Computed values

formula; space group; system; method; remark; result
Sb; No. 221; r2SCAN structure; r2SCAN + Boltzmann transport with a constant relaxation time; "this method missed its lab check on Hall coefficients for a constant mean free path; without dispersion, so weakly bound layers or chains may lie too far apart; the lattice has imaginary phonons at 295 K in one or more functionals"; low-field ordinary Hall constant at 295 K (positive if hole-like) 0.275 ×10⁻¹⁰ m³/C
Ag6 cluster on Ru(0001); -; unreacted with the surface; RPBE; the same calculation in r2SCAN+rVV10 missed its lab check; energy of the heaped or upright form less the flat-lying form 0.53 eV
a shorted capacitor of tetragonal (P4mm) BaTiO3 (001) between Pt(001) electrodes; -; 9 cation planes thick, ending in BaO, fcc Pt strained to fit the film, abrupt single-domain model, planes counted from the interface that the polarization points away from; r2SCAN+rVV10; not checked against measurements; "mean net Bader charge on the cations of cation layer 1 1.51 e; mean net Bader charge on the cations of cation layer 2 2.26 e; mean net Bader charge on the cations of cation layer 3 1.57 e; mean net Bader charge on the cations of cation layer 4 2.28 e; mean net Bader charge on the cations of cation layer 5 1.57 e; mean net Bader charge on the cations of cation layer 6 2.28 e"
alpha-Al₂O₃; No. 167; H-C pair (Hᵢ–C(Al)), charge +1, spin 1/2, about C1 symmetry, nucleus: H with 1 O at 0.98 Å, part of the defect, 2.16 Å from the atom with the most spin; r2SCAN on HSE06 geometries; this charge is never the stable one; "¹H Fermi contact coupling 0.80 MHz; T(¹H) (A∥ = A_iso + 2T) 4.01 MHz; Voronoi atomic spin population ρ 0.007 electrons"
V_O–2F complex near the a-Al₂O₃/bixbyite In₂O₃(001) interface; -; 1.9 Å into the amorphous Al2O3 from interface 1; r2SCAN; "one site in one model; shallow levels aren't counted"; most stable charge state from the valence-band maximum to the conduction-band minimum of bixbyite In₂O₃ 0.00 e
InGaZnO₄; No. 10; Sn-Li pair (Sn(Ga)–Li(Zn)), Ga and Zn ordered in rows, charge 0; r2SCAN; -; "average net Bader charge of 2 zinc atoms at a distance of 2.9 Å from the defect centre 1.33 e; net atomic charge from Bader analysis for one O atom 2.9 Å from the center of the defect -1.30 e; net atomic charge from Bader analysis for one O atom 3.3 Å from the center of the defect -1.29 e; net atomic charge from Bader analysis for one O atom 3.5 Å from the center of the defect -1.30 e; net atomic charge from Bader analysis for one Zn atom 4.3 Å from the center of the defect 1.33 e; net atomic charge from Bader analysis for one Ga atom 4.3 Å from the center of the defect 1.92 e"
perovskite-type SrTiO₃ in which barium replaces 1 of the strontium atoms in 4 formula units; -; (001) film at -3% biaxial strain, space group Cmm2, pseudocubic axes a ≤ b, single domain at 0 K and fixed strain; r2SCAN+rVV10 with PBEsol's Born charges and ε∞; "this method missed its lab check; for one orientation of the dopants; the cell is polar, so this may be a frozen ferroelectric's response; omits the quantum motion that keeps real SrTiO3 non-polar"; "average total (electronic + ionic) dielectric constant 58.0; static dielectric constant perpendicular to the film 34.7; a-axis static dielectric constant 63.8; static permittivity εb 75.5; static dielectric tensor component εcc 34.7"
AbA/BaB/AcA/BaB/AbA-stacked 5-layer WSe₂; -; sites lettered from the bottom, anions in capitals; rev-vdW-DF2 with spin-orbit coupling; not checked against measurements; "E_VBM(Γ) − E_vac (top side) -5.011 eV; share of the VBM partial charge density in layer 1 from the bottom 4 %; share of the VBM partial charge density in layer 2 from the bottom 24 %; share of the VBM partial charge density in layer 3 from the bottom 44 %; share of the VBM partial charge density in layer 4 from the bottom 24 %; share of the VBM partial charge density in layer 5 from the bottom 4 %"
reduced-density amorphous SiO₂; -; one CH4 molecule; r2SCAN+rVV10; "not checked against measurements; the glass is a bond-switching model"; "E_sol (most stable site, vs. free gas, < 0 if bound, median of 5 cells) -0.30 eV; zero-point-corrected solution energy at the lowest-energy site (gas-phase reference, negative when bound, median over 5 cells) -0.25 eV"
hexagonal GaN; -; Sb at the Ga position (Sb(Ga)), charge +1, spin 1/2, about C3v symmetry, nucleus: Ga with 4 N at 1.93 to 1.97 Å, 5.16 Å from the atom with the most spin, mean of 3 alike; DD-PBE0 on HSE06 geometries; -; "CQ(⁶⁹Ga) 15.9 MHz; Voronoi atomic spin population ρ 0.005 electrons"
amorphous 4:1:1 indium-gallium-zinc oxide; -; "O atom (bonded to 2 In and 1 Ga; 3.39 Å from the defect) at an O vacancy holding one H (charge +1; as H on metal; the missing O was bonded to 2 In and 2 Ga; nearest metals Ga at 1.8 Å, Ga at 2.0 Å, In at 2.3 Å, In at 2.4 Å and Ga at 3.4 Å)"; HSE06 on r2SCAN geometries; "such values missed their lab check; a learned potential made the glass"; ¹⁷O quadrupole coupling constant (C_Q) 4.16 MHz
free-standing (110) slab of polar orthorhombic (Pca21) Hf₀.₅Zr₀.₅O₂ with 8 cation layers; -; polar axis c, Hf and Zr in alternate planes, with 1 HF taken up on each face per 37 Å² cell; r2SCAN on r2SCAN+rVV10 geometries; not checked against measurements; "surface formation energy (mean of both faces, relative to the crystal and free HF at 0 K) 0.5 J m⁻²; energy measured from the monoclinic (P21/c) bulk and a reservoir of free HF at 0 K 201.9 meV per cation; energy of the uncleaved crystal above the bulk monoclinic phase (space group P21/c) 55.3 meV per cation; total-energy change on adsorption per HF added to the pristine slab (negative if stabilizing) -2.785 eV"
Ta(CH₃)F₄* + H* → TaF₄* + CH₄* on Al-terminated Al₃Ta(110); -; -; rev-vdW-DF2; -; "breaking Ta-C bond distance at the TS 2.43 Å; dTS(C-H), forming bond 1.33 Å; imaginary frequency of the transition state (magnitude, rigid slab) 578 cm-1; net adsorbate charge at the transition state from Bader analysis -1.82 e; ZPE correction to Ea,fwd 0.04 eV"
bare Si(001)-2×1 capped with three atomic layers of Ge; -; "reaction Ge2H6(g) → GeH3* + GeH3* (dissociative adsorption; the two halves go to facing atoms of two dimer rows) at whichever two nearby dimer atoms give the lowest path (bare Ge and bare Ge), 2.36 nm² cell"; HSE06-D3(BJ)//r2SCAN+rVV10; r2SCAN+rVV10 missed its lab check on barriers; "Ea (relative to the adsorbed state) 0.60 eV; transition-state energy relative to the separated reactants -0.17 eV; backward reaction barrier 1.44 eV; overall kinetic barrier (largest cumulative energy climb between any state and a later one) 0.60 eV"
clean Cu(111) surface; -; "reaction Hf(OtBu)4 → Hf(OtBu)3* + OtBu* (Hf(OtBu)4 = tetrakis(tert-butoxo)hafnium) at a full inhibitor layer of 3-hexyne (bound by hexyne → C6H9* + ½ H2; 2.7 per nm²), 1.48 nm² cell"; rev-vdW-DF2//r2SCAN+rVV10; not checked against measurements; ΔEr for forming the adsorbed products from the non-interacting reactants 2.96 eV
gas-phase dissociative ionization e⁻ + AlH(NEt2) → AlH + NEt2⁺ (rearranged) + 2 e⁻; -; -; B2GP-PLYP-D3(BJ)//ωB97X-D3(BJ); not checked against measurements; 0 K thermochemical limit for the reaction 7.56 eV